First-principles data

At the DFT (r2SCAN) level, Gd3O12SrTi4 in Pm shows a bulk modulus of 189 GPa. According to r2SCAN, from the optical spectrum, Ba2GeLi2S2Sb in P-4m2 has a plasma energy of the free electrons of 4.46 eV. According to r2SCAN+U, CuK5O4 in P21/c has a shear modulus of 16 GPa and a Young's modulus of 39 GPa. At the r2SCAN+rVV10 level, Cu3PSe2S2 in Pmn21 shows a volume of 18.4 Å³/atom.